1. ordered Cd₀.₂Hg₀.₆Zn₀.₂S (R3m, no. 160), pressure: 1.5 GPa: LDA volume 22.9 Å³/atom
2. RuRh₄Ti₅ (P4/mmm, no. 123): SevenNet-0 (machine-learned potential) (remark: doubtful: it relaxed to a cell whose proportions differ from the given one's by over 8%) bulk modulus 182 GPa
3. CoCuAl₂ (Fm3̄m, no. 225): HSE calculated band gap 0.00 eV
4. Cd2SSe (R3m): Stillinger-Weber (force field) volume 26.2 Å³/atom